DFT results

r2SCAN gives Cu on Al's site at the Al core of the 30° Shockley partial in cubic AlAs in F-43m (Burgers vector 1/6⟨112⟩, line along ⟨110⟩, glide plane (111), core structure: glide set, with its core atoms paired along the line, one defect per 16.1 Å of line) a d_NN(Cu), bulk, q = -1 of 2.40 Å, a Lowdin charge of Cu, bulk defect in charge state -1 of 0.82 e and a m_Hirshfeld(Cu) in the bulk, q = -1 of 0.30 μB.
r2SCAN gives interstitial Cu at the Ga core of the Lomer edge dislocation in cubic GaP in F-43m (Burgers vector 1/2⟨110⟩, line along ⟨110⟩, glide plane (001), core structure: 5/7 ring, one defect per 15.4 Å of line) (remark: the crystal between the cell's cores is strongly sheared) a d_NN(Cu) at the dislocation core, q = +1 of 2.27 Å, a q_Löwdin(Cu) at the dislocation core, defect charge q = +1 of 0.77 e, a distance r from the core center, most stable site, charge state +1 of 0.9 Å and an excess Voronoi cell volume in the defect-free core at its preferred segregation site (charge state +1) of 9.1 %.